Calculated properties

r2SCAN run on amorphous multicomponent oxide with In, Ga and Zn cations in a mole ratio of 1:1:2, O atom (bonded to 1 Ga and 2 Zn; 3.18 Å from the defect) at an O vacancy (charge 0; the missing O was bonded to 1 In, 1 Ga and 2 Zn; nearest metals Zn at 1.6 Å, In at 1.9 Å, Zn at 2.3 Å, Ga at 2.5 Å and Zn at 3.2 Å) (remark: not checked against measurements; a learned potential made the glass; it may ionize in a larger cell; includes a lasting rearrangement of the glass; with the core hole its sign may differ) finished: initial-state chemical shift of the O 1s binding energy from its mean in the defect-free film = -0.83 eV, ΔE_B(O 1s, initial state) with respect to the same site in the defect-free cell = -0.15 eV
r2SCAN run on amorphous InGaZnO₄ (a-InGaZnO₄), O atom (bonded to 2 In, 1 Ga and 1 Zn; 3.19 Å from the defect) at an O vacancy (charge 0; the missing O was bonded to 2 Ga and 1 Zn; nearest metals Ga at 1.3 Å, Zn at 1.9 Å, Ga at 2.5 Å, Ga at 3.1 Å and Zn at 3.4 Å) (remark: not checked against measurements; a learned potential made the glass; with the core hole its sign may differ) finished: initial-state chemical shift of the O 1s binding energy from its mean in the defect-free film = 0.10 eV, ΔE_B(O 1s, initial state) with respect to the same site in the defect-free cell = -0.27 eV
r2SCAN run on a-In-Zn-O (cation ratio In:Zn = 1:3), O atom (bonded to 1 In and 3 Zn; 2.53 Å from the defect) at interstitial H (charge -1; as H on metal; nearest metals Zn at 1.6 Å, Zn at 1.8 Å, In at 2.2 Å, Zn at 2.6 Å and Zn at 3.4 Å) (remark: not checked against measurements; a learned potential made the glass; usually not the lowest form at this charge; includes a lasting rearrangement of the glass; without the cell's charged background, about 0.2 eV higher per unit of positive charge; with the core hole its sign may differ) finished: initial-state chemical shift of the O 1s binding energy from its mean in the defect-free film = -0.17 eV, ΔE_B(O 1s, initial state) with respect to the same site in the defect-free cell = -0.06 eV
r2SCAN run on amorphous multicomponent oxide with In, Ga and Zn cations in a mole ratio of 3:1:2, O atom (bonded to 2 In and 1 Ga; 2.58 Å from the defect) at an O vacancy holding two H (charge 0; as two H on metals; the missing O was bonded to 2 In, 1 Ga and 1 Zn; nearest metals In at 2.1 Å, In at 2.1 Å, Ga at 2.3 Å, Zn at 2.8 Å and Ga at 3.3 Å) (remark: not checked against measurements; a learned potential made the glass; includes a lasting rearrangement of the glass; with the core hole its sign may differ) finished: initial-state chemical shift of the O 1s binding energy from its mean in the defect-free film = 0.33 eV, ΔE_B(O 1s, initial state) with respect to the same site in the defect-free cell = 0.10 eV
r2SCAN run on amorphous multicomponent oxide with In, Ga and Zn cations in a mole ratio of 2:1:1, O atom (bonded to 2 In and 2 Zn; 3.97 Å from the defect) at an O vacancy (charge 0; the missing O was bonded to 1 Ga and 2 Zn; nearest metals Ga at 1.6 Å, Zn at 1.6 Å, Zn at 2.8 Å, Zn at 3.0 Å and Zn at 3.3 Å) (remark: not checked against measurements; a learned potential made the glass; with the core hole its sign may differ) finished: initial-state chemical shift of the O 1s binding energy from its mean in the defect-free film = -0.33 eV, ΔE_B(O 1s, initial state) with respect to the same site in the defect-free cell = -0.35 eV
r2SCAN run on amorphous multicomponent oxide with In, Ga and Zn cations in a mole ratio of 3:1:1, O atom (bonded to 3 In and 1 Ga; 2.82 Å from the defect) at an O vacancy holding one H (charge +1; as H on metal; the missing O was bonded to 2 In and 1 Ga; nearest metals Ga at 1.6 Å, In at 2.2 Å, In at 2.6 Å, In at 3.2 Å and In at 3.6 Å) (remark: not checked against measurements; a learned potential made the glass; without the cell's charged background, about 0.2 eV higher per unit of positive charge; with the core hole its sign may differ) finished: initial-state chemical shift of the O 1s binding energy from its mean in the defect-free film = -0.05 eV, ΔE_B(O 1s, initial state) with respect to the same site in the defect-free cell = 0.03 eV
r2SCAN run on amorphous multicomponent oxide with In, Ga and Zn cations in a mole ratio of 2:3:1, O atom (bonded to 3 In; 3.50 Å from the defect) at an O vacancy (charge 0; the missing O was bonded to 1 In and 3 Ga; nearest metals In at 1.8 Å, Ga at 2.0 Å, Ga at 2.3 Å, Ga at 2.3 Å and Zn at 3.5 Å) (remark: not checked against measurements; a learned potential made the glass; with the core hole its sign may differ) finished: initial-state chemical shift of the O 1s binding energy from its mean in the defect-free film = -0.48 eV, ΔE_B(O 1s, initial state) with respect to the same site in the defect-free cell = -0.04 eV
r2SCAN run on a-Ga-Zn-O (cation ratio Ga:Zn = 5:1), O atom (bonded to 3 Ga; 3.43 Å from the defect) at interstitial H (charge -1; as H on metal; nearest metals Ga at 1.6 Å, Ga at 2.4 Å, Ga at 2.9 Å, Ga at 3.0 Å and Zn at 3.1 Å) (remark: not checked against measurements; a learned potential made the glass; usually not the lowest form at this charge; without the cell's charged background, about 0.2 eV higher per unit of positive charge; with the core hole its sign may differ) finished: initial-state chemical shift of the O 1s binding energy from its mean in the defect-free film = 0.73 eV, ΔE_B(O 1s, initial state) with respect to the same site in the defect-free cell = -0.08 eV